We ran DFT-r2SCAN on rhombohedral magnesium bismuth nitride Mg$_2$BiN (R$\bar{3}$m) and found that its V/N is 17.5 Å³ per atom.